Calculated properties

compound & symmetry & functional & density [g/cm³] & mean distance to the nearest neighbour [Å] & lattice constant a [Å] & lattice constant b [Å] & lattice constant c [Å] & β of the conventional cell [°] \\
\hline
PbSnNb$_{10}$ & C2/m, #12 & r2SCAN & 9.292 & 2.844 & 9.301 & 6.979 & 7.291 & 108.6 \\